With PBEsol ΔSCF on r²SCAN+rVV10 geometries, we obtain for a W atom (in F5W; bonded to 5 F, and to O of the surface) of the adsorbed product of the step O-H* + WF6 → O-WF5* + HF on Ge(100)-(2×1) slab with one OH at the same end of every dimer in a row and one H at the opposite end (adsorbed at a surface density of 0.78 × 10¹⁴ per cm²) (remark: not checked against measurements; the product may have lower forms; less sure, as electrons probably drifted into a level that the hole pulls down; less sure for a transition metal in a compound) a W 4f7/2 binding energy shift relative to W bonded to 6 F in gas-phase WF6 of -5.06 eV.

With PBEsol ΔSCF on r²SCAN+rVV10 geometries, we obtain for a W atom (in Cl4W; bonded to 4 Cl, and to O and 2 Ru of the surface) of reacted WCl6 (split into Cl4W (on O and Ru) and 2 × Cl (on Ru)) on Ru(0001)-p(2×2)-O (θ = 1/4, hcp sites) (adsorbed at a surface density of 0.99 × 10¹⁴ per cm²) (remark: not checked against measurements; other products may be lower; less sure for a transition metal in a compound) a XPS chemical shift of W 4f7/2 vs. W bonded to 6 Cl in WCl6(g) (adsorbate-free surface work function added) of -4.60 eV.

Calculations on a W atom (in Cl4W; bonded to 4 Cl, and to 2 O of the surface) of the adsorbed product of the step O-H* + O-WCl5* → (O)2WCl4* + HCl (earlier: WCl6 binds at O-H and loses Cl as HCl) on amorphous SiO2 with 4.1 OH per nm² (coverage 0.69 per nm²) with r²SCAN ΔSCF on r²SCAN+rVV10 geometries (remark: not checked against measurements; one small patch, and a learned potential made the glass; the surface is metastable, as it has a lower form; the product may have lower forms; less sure, as electrons probably drifted into a level that the hole pulls down; less sure for a transition metal in a compound) yield a W 4f7/2 binding energy shift relative to W bonded to 6 Cl in gas-phase WCl6 of -0.79 eV and a final-state contribution to the W 4f7/2 core-level shift relative to W bonded to 6 Cl in gas-phase WCl6 of -0.67 eV.